CCSD(T)//PBE0-D3(BJ) run on the gas-phase reaction cyclo[C(CH2)CHCHCHCH] → cyclo[C(CH)CHCHCHCH] + H finished: ΔH_r(T = 298 K) = 467.7 kJ mol⁻¹
DFT (PBEsol) run on Si(111) slab with a single H atom adsorbed on every top-layer atom, band of the Si-Si stretch of Si bonded to three C and Si (mixed with the motion of the slab's own bonds; one mode per cell) at the reacting site after the step Si-H* + SiMe3(NMe2) → Si-SiMe3* + HNMe2, supercell cross-section 1.2 nm² (remark: the product may have lower forms) finished: mean internuclear distance r of the bonds taking part in the stretch = 2.393 Å